Computed values

When cubic MgRbF$_3$ is calculated with DFT (PBE), the lattice constant a is 4.122 Å, the density is 3.953 g/cm³ and the mean distance to the nearest neighbour is 2.232 Å.